| Compound | System | Method | Remark | net W loading per cycle at T = 200 °C [atoms/nm²] | net W loading per cycle at T = 300 °C [atoms/nm²] |
|---|---|---|---|---|---|
| W thermal ALD on W(110) with WOCl$_4$ as the precursor and HCOOH as the co-reactant | doses: 10 Pa for 2 s then 100 Pa for 10 s, with 5 s purges | a mean-field microkinetic model on r2SCAN+rVV10//rev-vdW-DF2 (worse than guessing on published processes) | this model missed its lab check; saturation is unsure, as dense layers rebuild the surface; no growth of W, with solid WO2 favoured; that may be false, as this functional puts deposition too far uphill | 0.00 | 0.00 |